Crystal; Symmetry; Case; Method; Electron affinity [eV]
(110)-oriented tetragonal Na₅BrI₄ surface; I4/mmm, tetragonal; 12.7-Å-thick slab; r2SCAN meta-GGA; 1.7